Task: estimate the HSE06 result for a hydrogen–hydrogen defect pair (H_{i}–H_{i}) in rutile titanium dioxide (charge +1, spin 1/2, about C1 symmetry, nucleus: Ti with 6 O at 1.99 to 2.04 Å, with the most spin) (remark: hardly checked against measurements for such a metal; this charge is never the stable one; much of the isotropic part may be the PAW potential's error; the orbital term is left out, and may be large).
Answer: principal value of A(⁴⁷Ti) with the smallest magnitude 11.2 MHz, ⁴⁷Ti hyperfine matrix eigenvalue with the second-largest absolute value 21.6 MHz, largest-magnitude principal value of the ⁴⁷Ti hyperfine tensor 56.1 MHz and core spin-polarisation contribution to the ⁴⁷Ti Fermi contact term 47.5 MHz